First-principles data

Formula, Space group, Case, Method, Remark, Result
RbAuS2, Pmmm, -, PBE0, -, calculated min. direct gap 2.731 eV
SnSiGe2, P3m1, -, r2SCAN meta-GGA, -, atomic volume 25 Å^3/atom
ordered AlAs₀.₄P₀.₆, "R3m, #160", -0.75% biaxial strain in the (0001) plane, GFN1-xTB (tight binding), -, E(ε) − E(0) 1.117 meV atom⁻¹; avg. in-plane stress (+ = tension) -1.127 GPa
ordered BCl₁.₅I₁.₅, "P-6, #174", at 1 GPa, DFT-LDA, -, atomic volume 28 Å^3/atom
CaIrCuSi₂, "I-4m2, #119", -, HSE06 hybrid DFT, -, minimum optical phonon frequency ω_min at the Γ point (imaginary modes negative) 127.8 cm^-1
LiVF6, C2/m, -, PET-OMAD-S (machine-learned potential), -, atomic volume 13 Å^3/atom
YCu₂Al₃, "P6/mmm, #191", -, HSE06 hybrid DFT, doubtful: it includes the strain energy of another functional's geometry, E_form -0.5 eV atom⁻¹
Ta3RhPt2, P4/mmm, -, DFT (PBEsol), -, a 2.803 angstrom; cell parameter along the c axis 12.00 angstrom; calculated density 18.25 g/cm^3; mean nearest-neighbour (NN) spacing 2.781 angstrom
SnCdTe₂, "P3m1, #156", "+3% biaxial strain in the (0001) plane, other dimensions held", HSEsol, -, calculated min. direct gap 0.441 eV
LaTaAsO, "P4/nmm, #129", -, HSE06 hybrid DFT, -, calculated energy gap 0.0 eV
AgC₂N₃, "Pnma, #62", -1% uniaxial strain along [001], GW (G₀W₀@PBE), -, calculated min. direct gap 5.560 eV
FeB-type MnB, -, "+2% biaxial strain in the (100) plane, other dimensions held", HSE06 hybrid DFT, doubtful, E(ε) − E(0) 9.491 meV atom⁻¹; avg. in-plane stress (+ = tension) 7.636 GPa
GaAl₃N₃P, "Amm2, #38", -1% uniaxial strain along [010], mBEEF, -, atomic volume 13 Å^3/atom
ordered Mg₀.₅Cd₀.₅SiSb₁.₅As₀.₅, "P1, #1", -, DFT (PBEsol), -, atomic volume 28 Å^3/atom
Zr₃SSe₅, "P3m1, #156", -, r2SCAN+D3(BJ), -, a 3.768 angstrom; cell parameter along the c axis 18.35 angstrom; calculated density 5.154 g/cm^3; mean nearest-neighbour (NN) spacing 2.661 angstrom; shortest Zr nearest-neighbour distance 2.569 angstrom; longest Zr–X distance (X = first-shell neighbor) 2.701 angstrom
MoSi₅C₆, "P3m1, #156", -, DFT (PBEsol), -, minimum optical phonon frequency ω_min at the Γ point (imaginary modes negative) 86.75 cm^-1
Cs₂MoF₅, "P4/mmm, #123", "+1.5% biaxial strain in the (001) plane, other dimensions held", HLE17, not the ground state, maximum site-projected spin moment 2.665 Bohr magnetons
Cd₄Co, "I4/m, #87", -, r2SCAN meta-GGA, -, E_form 0.2 eV atom⁻¹
HfAuAl, "F-43m, #216", -, PBEsol on HSE06 bands + spin-orbit coupling, -, "electron mobility (directional average, 300 K) 365.6 cm²/(V s); direction-averaged hole drift mobility at 300 K 40.43 cm²/(V s)"
Ba₂AuAs, "Fm-3m, #225", -, vdW-DF, without LO-TO splitting, highest Γ-point phonon frequency 98 cm^-1
ScInAl2N4, R-3m, -2.4% biaxial strain in the (0001) plane, B3LYP, -, calculated energy gap 3.0 eV
W₅Mo₄, "C2/m, #12", -, MACE-MPA-0 (machine-learned potential), -, E_form 0.0 eV atom⁻¹
ordered Hf₀.₅Ti₀.₅WSi₂, "Pm, #6", -, r2SCAN meta-GGA, -, density of states N(E) averaged over approximately E_F ± 0.2 eV 0.284 states/eV per atom
Fr2MoOI5, I4mm, -1.5% uniaxial strain along [110], r2SCAN meta-GGA, not the ground state; without LO-TO splitting, highest Γ-point phonon frequency 983 cm^-1